First-principles data

We ran r2SCAN+rVV10 on one zirconium atom on an unsupported GaSe monolayer with one selenium vacancy on the upper side (remark: not checked against measurements; assumes that the spin changes freely; a lower state that displaces an atom of the sheet isn't counted) and found that its energy barrier for passing through the monolayer from its lowest-energy site is 2.79 eV.